Calculated properties

At the r2SCAN level, Sc3Be4Ge2 (space group P-3m1, no. 164) shows a magnetization M of 0.0 μB per atom.
At the PBE level, Ti2VB2 (space group P4/mbm, no. 127) shows a formation energy from the elements of -0.6 eV/atom.
At the r²SCAN+rVV10 level, TlPb2ScS4 (space group Cmmm, no. 65) shows a formation energy from the elements of -1.1 eV/atom.
According to HSE06, NbSeI3 (space group C2/c, no. 15) has a calculated bandgap of 1.5 eV.
At the PBE level, CeTa2B2 (space group Pmmn, no. 59) (NM calculation) shows a volumetric mass density of 12.04 g/cm3, a crystal binding energy relative to isolated atoms of 7.15 eV/atom and a density of states at the Fermi energy of 0.67 per eV per atom.
At the PBE level, SrPt2Al (space group Cmcm, no. 63) shows a formation energy from the elements of -0.9 eV/atom.
According to HSE06, Pb(OH)Cl (space group Pnma) has a calculated lowest direct bandgap of 4.50 eV.
At the r2SCAN level, CrFeNi2 (space group I4/mmm, no. 139) shows a volume per atom of 11 Å³ per atom.
At the r²SCAN0 level, CrVO4-type InPO4 (space group Cmcm, no. 63) shows a magnetization M of 0.0 μB per atom.
According to DD-r²SCANH, K3NCl6 (space group C2/m) has a DD-r²SCANH direct–fundamental gap difference Eg,dir − Eg of 0.00 eV.
According to PBE, La2OsO5 (space group I4/m, no. 87) has a calculated lowest direct bandgap of 0.40 eV.
According to r2SCAN, Cs3Mo2Br9 (space group R3m, no. 160) has a magnetization M of 0.0 μB per atom.
At the r2SCAN level, GdCoNi3B (space group Cmmm, no. 65) shows a volume per atom of 12 Å³ per atom.
At the r²SCANh level, KRuO3 (space group R-3) shows a volume per atom of 14 Å³ per atom.
According to PBE, Zr6VSiC2 (space group Fm-3m, no. 225) has a calculated bandgap of 0.0 eV.
According to DD-RSH-CAM with spin-orbit coupling, RbPF6 (space group R-3, no. 148) has a calculated minimum direct energy gap less the fundamental gap with the dielectric-dependent range-separated hybrid DD-RSH-CAM of 0.00 eV.
According to r²SCAN linear response, Monte Carlo, Ac2CuTcO6 (space group P21/c, no. 14) (transition: Néel) has a Néel point calculated by the linear-response method of 294 K.
At the r2SCAN level, CrAl8 (space group P-31m) shows a maximum on-site magnetic moment of 2.82 μ_B, a μ0M of 0.00 T, a modulus of the electron spin polarization P(EF) of 0.0 % and an energy gain of the FM state over the most stable alternative spin configuration of -89 meV per magnetic atom.
According to r2SCAN, CrMoSb2O6 (space group R3) has a volumetric mass density of 5.10 g/cm3, an energy relative to competing phases of 101 meV atom⁻¹ and a crystal binding energy relative to isolated atoms of 4.85 eV/atom.
At the r2SCAN level, Rb2MnF5 (space group P4/mmm) shows a magnetization M of 0.0 μB per atom.
At the r²SCAN+U level, Co3Mn7O16 (space group Pm, no. 6) shows a formation energy from the elements of -1.8 eV/atom.
At the r²SCAN+rVV10 level, Sr2SnTe3 (space group P-3m1, no. 164) shows a magnetization M of 0.0 μB per atom.
At the r2SCAN level, Be2(CO3)F2 (space group Cmm2) shows a magnetization M of 0.0 μB per atom.
At the PBEsol against the same mixture level, Rb2CoS3 (space group C2/m, no. 12) (compare: mixture) shows an energy above the competing phase assemblage at the GGA-PBEsol level of 80 meV atom⁻¹.